First-principles data

[r2SCAN] Ag2 Al1 Li1 (No. 225): ΔHf = -0.22 eV atom⁻¹
[r2SCAN] Cu2 H3 Rb1 (No. 63): hole effective mass along the c axis = 0.57 mₑ, m*h,a = 7.2 mₑ, hole effective mass along the b axis = 15 mₑ
[r2SCAN+rVV10] C₇H₈Cl₃N (No. 14): mean Bader effective charge QB of C = 0.18 e, mean Bader effective charge QB of H = 0.18 e, mean Bader effective charge QB of N = -1.36 e, mean Bader effective charge QB of Cl = -0.43 e
[r2SCAN] Cu3 Rh1 Sb4 Sr2 (No. 115): worst-axis resistivity scaling figure of merit ρ0 × λ = 50.8 ×10⁻¹⁶ Ω m²